Calculated properties

| crystal | space group | case | functional | remark | result |
|---|---|---|---|---|---|
| Pt$_{3}$RhSb$_{8}$ | R-3 | neutral Pt monovacancy (V$_{\mathrm{Pt}}$), vs. pure elements, 24 atoms/cell | r2SCAN+rVV10 | doubtful: it includes the strain energy of another functional's geometry | E$_{form}$ 3.62 eV |
| Hg$_{4}$CdTe$_{5}$ | Cm | Ga on the Hg site (Ga$_{\mathrm{Hg}}$) (site 2 of 2), 1 of 12 replaced | r²SCAN | - | a 8.013 Å; b-axis lattice constant 23.11 Å; unit cell dimension c 4.669 Å; average distance from the dopant site to its 4 nearest neighbors 2.696 Å; change in cell volume per atom -0.303 % |
| Li2CaI4 | C2/m | (110) surface, 13.0 Å film | LAK | doubtful: it includes the strain energy of another functional's geometry | γ$_{surf}$ 0.23 J m⁻² |
| GaIn$_{3}$P$_{3}$Sb | Amm2 | (0 1 0) facet, 12.5 Å thick layer | HISS | - | conduction band minimum below the vacuum level 4.01 eV |
| TlNa$_{2}$PS$_{4}$ | I-42m | - | HSE06 | - | computed energy gap 3.69 eV |
| Ga$_{2}$AsSb | Pmn2$_{1}$ | (1 0 0) facet, 8.3 Å thick layer | PBEsol | - | ionization potential (IP) 4.76 eV |
| Al$_{8}$Mn$_{5}$ | R3m | - | WC | - | average DOS within approximately ±0.4 eV of the Fermi level 0.664 states/eV per atom; spin polarization near the Fermi level -12.27 %; largest atomic spin magnetic moment 1.006 μ_B |
| NbPd5Ag2 | I4/mmm | In substituting for Pd (next to 4 Ag, 2 Nb and 6 Pd), 1 in 20 | r²SCAN | - | average DOS within approximately ±0.4 eV of the Fermi level 0.457 states/eV per atom |
| ScSeS | P2$_{1}$ | - | MACE-MPA-0 (machine-learned potential) | - | lowest zone-center optical phonon frequency (negative if imaginary) 55.69 1/cm |
| Mg$_{2}$SiO$_{4}$ | P-3m1 | Na on the Mg site (Na$_{\mathrm{Mg}}$) (site 1 of 2), 1 of 12 replaced | r²SCAN | - | a 6.030 Å; unit cell dimension c 4.782 Å; average distance from the dopant site to its 6 nearest neighbors 2.371 Å; change in cell volume per atom 3.188 % |
| Bi5Sb7 | Cm | (010) surface, 6.6 Å film | r²SCAN | - | conduction band minimum below the vacuum level 4.34 eV |
| VAl2Cl8 | C2/c | - | LDA | - | largest atomic spin magnetic moment 2.573 μ_B |
| PdSrF$_{6}$ | R-3 | neutral Pd monovacancy (V$_{\mathrm{Pd}}$), simulation box of 32 atoms | r²SCAN | - | total spin moment m$_{s}$ of the cell 4 μ_B; largest atomic spin magnetic moment 0.656 μ_B |
| Sr3NiAl3Ge2 | P-62m | Sn substituting for Al, 11.1% Sn | HISS | - | average DOS within approximately ±0.4 eV of the Fermi level 0.279 states/eV per atom |
| Mo$_{9}$W$_{2}$ | C2/m | (0 0 1) facet, 10.9 Å thick layer | SOGGA | doubtful: it includes the strain energy of another functional's geometry | γ$_{surf}$ 3.81 J m⁻² |
| Zn$_{6}$Au$_{8}$Pd | R-3 | - | SevenNet-0 (machine-learned potential) | without LO-TO splitting | highest Γ-point phonon frequency 177 1/cm |
| Ba4SbI5 | C2/m | (010) surface, 10.1 Å film | optPBE-vdW | - | ionization potential (IP) 3.86 eV |
| CuPd$_{6}$Pt | P4/mmm | Zn on the Cu site (Zn$_{\mathrm{Cu}}$), 1 of 4 replaced | r²SCAN | - | energy of substitution -1.24 eV |
| Al$_{3}$As$_{2}$Sb | Pmn2$_{1}$ | - | PBEsol | - | m$_{h}$* (harmonic average over directions) 0.304 m0; VRH shear modulus G 35.40 GPa; modulus of elasticity (Hill average) 89.82 GPa; VRH Poisson's ratio 0.269; Vickers hardness (empirical model) 5.345 GPa |
| Fe$_{2}$B$_{2}$O$_{5}$ | P-1 | neutral O monovacancy (V$_{\mathrm{O}}$) (site 5 of 5), simulation box of 36 atoms | PBEsol+DMFT | - | largest long-lived d-shell local moment in the paramagnetic state 3.854 μ_B; max. d-shell μ$_{inst}$ 3.875 μ_B |
| Zn$_{3}$CdS$_{3}$Se | Cm | neutral S on the Se site (S$_{\mathrm{Se}}$), simulation box of 32 atoms | LDA | - | computed maximum gap around the Fermi energy 1.489 eV; computed HOMO-LUMO gap 1.489 eV |
| NiV$_{3}$Ta$_{2}$ | R-3m | Mo on the Ta site (Mo$_{\mathrm{Ta}}$), 1 of 8 replaced | r²SCAN | - | average DOS within approximately ±0.4 eV of the Fermi level 1.071 states/eV per atom |
| Sn$_{2}$FeNb$_{6}$ | P31m | Ga on the Sn site (Ga$_{\mathrm{Sn}}$), 1 of 6 replaced | AM05 | - | average DOS within approximately ±0.4 eV of the Fermi level 0.787 states/eV per atom |
| CoB | I4$_{1}$/amd | (1 1 0) facet, 4.1 Å thick layer | SOGGA | - | average DOS within approximately ±0.2 eV of the Fermi level 0.650 states/eV per atom |